DFT results

Task: estimate the HSE06 result for LaVO4 [P4/nbm] (at 1.5 GPa) (remark: doubtful: it includes the strain energy of another functional's geometry).
Answer: ΔH relative to I41/amd 77.89 meV/atom